Computed values

According to PBEsol, Al3Ga2P2As3 [Cm] has a lowest zone-centre optic mode frequency (negative when imaginary) of 82.76 cm^-1.
According to PBEsol, Al2InSc2N5 [C2/m] has a lowest zone-centre optic mode frequency (negative when imaginary) of 161.4 cm^-1, a direction-averaged optical dielectric constant of 7.884 and a mean long-wavelength refractive index of 2.808.
At the MACE-MPA-0 (machine-learned potential) level, In4AgNi [I422] shows a lowest zone-centre optic mode frequency (negative when imaginary) of 50.49 cm^-1.
At the MACE-MPA-0 (machine-learned potential) level, Zn2Mg5O7 [C2/m] shows a lowest zone-centre optic mode frequency (negative when imaginary) of 140.2 cm^-1.
At the PET-MAD-S 1.6+D3(BJ) (machine-learned potential) level, InScYN3 [I4mm] shows a lowest zone-centre optic mode frequency (negative when imaginary) of 122.8 cm^-1.
At the PET-OMAD-S (machine-learned potential) level, AlSc4N5 [Immm] shows a lowest zone-centre optic mode frequency (negative when imaginary) of 103.5 cm^-1.
According to SevenNet-l3i5+D3(BJ) (machine-learned potential), ZnGeN2 (zinc germanium dinitride) [R3m] has a lowest zone-centre optic mode frequency (negative when imaginary) of 119.1 cm^-1.
According to PBEsol, ZnHgSe2 [P3m1] has a lowest zone-centre optic mode frequency (negative when imaginary) of 28.32 cm^-1.
According to PBE, AlGa4Sb5 [Imm2] has a lowest zone-centre optic mode frequency (negative when imaginary) of 31.89 cm^-1.
According to PET-OMat-S (machine-learned potential), Li2CdSiGe2 [R3m] has a lowest zone-centre optic mode frequency (negative when imaginary) of 49.04 cm^-1.
At the PBEsol level, InBPAs [P3m1] shows a lowest zone-centre optic mode frequency (negative when imaginary) of 62.65 cm^-1.
According to MACE-MPA-0 (machine-learned potential), HfCoNiSi2 [I-4m2] has a lowest zone-centre optic mode frequency (negative when imaginary) of 105.4 cm^-1.
At the PBEsol level, YNbO4 (yttrium orthoniobate) [P2/c] shows a lowest zone-centre optic mode frequency (negative when imaginary) of 143.2 cm^-1, a direction-averaged optical dielectric constant of 4.987 and a mean long-wavelength refractive index of 2.233.
According to PBE, NiFe2Ru [P4/mmm] has a lowest zone-centre optic mode frequency (negative when imaginary) of 141.9 cm^-1.
According to EAM (force field), Fe2CoCu [Pmmm] has a lowest zone-centre optic mode frequency (negative when imaginary) of 92.19 cm^-1.
At the PBE level, NiPdGe2 [Pmn21] shows a lowest zone-centre optic mode frequency (negative when imaginary) of 82.12 cm^-1.
According to PBE, VNbO5 [Pmn21] has a lowest zone-centre optic mode frequency (negative when imaginary) of 40.32 cm^-1, a direction-averaged optical dielectric constant of 5.385 and a mean long-wavelength refractive index of 2.321.
According to PET-OMat-S (machine-learned potential), Zn2Cu5 [C2/m] has a lowest zone-centre optic mode frequency (negative when imaginary) of 87.29 cm^-1.
According to PET-MAD-S 1.6 (machine-learned potential), Al5PAs3Sb [R3m] has a lowest zone-centre optic mode frequency (negative when imaginary) of 47.68 cm^-1.
According to PBE+D3(BJ), BiLiCl4 [C2/m] has a lowest zone-centre optic mode frequency (negative when imaginary) of 64.65 cm^-1.
At the SevenNet-l3i5 (machine-learned potential) level, CrLiPBr [P3m1] shows a lowest zone-centre optic mode frequency (negative when imaginary) of 107.1 cm^-1.
At the PBE+D3 level, CdCaCl4 [C2/m] shows a lowest zone-centre optic mode frequency (negative when imaginary) of 50.23 cm^-1.
At the PBE level, ZrTiPt2Si2 [Pmn21] shows a lowest zone-centre optic mode frequency (negative when imaginary) of 73.74 cm^-1.
According to PBEsol, AlCu2Ni [F-43m] has a lowest zone-centre optic mode frequency (negative when imaginary) of 174.5 cm^-1.
At the SevenNet-0 (machine-learned potential) level, CuAgCl2 [P3m1] shows a lowest zone-centre optic mode frequency (negative when imaginary) of 28.53 cm^-1.
According to PBEsol, Ta2CSe [Imm2] has a lowest zone-centre optic mode frequency (negative when imaginary) of 106.8 cm^-1.
At the SevenNet-0 (machine-learned potential) level, GdNaSSe [R3m] shows a lowest zone-centre optic mode frequency (negative when imaginary) of 92.69 cm^-1.
At the SevenNet-0 (machine-learned potential) level, CrTi2Zr2N5 [Immm] shows a lowest zone-centre optic mode frequency (negative when imaginary) of 55.73 cm^-1.
According to PBE, Ni2Fe [I4/mmm] has a lowest zone-centre optic mode frequency (negative when imaginary) of 172.3 cm^-1.
At the PBE level, TaNbN2 [P-6m2] shows a lowest zone-centre optic mode frequency (negative when imaginary) of 112.9 cm^-1.
At the PET-OMat-S (machine-learned potential) level, AlInPSb [P3m1] shows a lowest zone-centre optic mode frequency (negative when imaginary) of 46.62 cm^-1.
According to MACE-MPA-0 (machine-learned potential), MnCd2S3 [Imm2] has a lowest zone-centre optic mode frequency (negative when imaginary) of 49.96 cm^-1.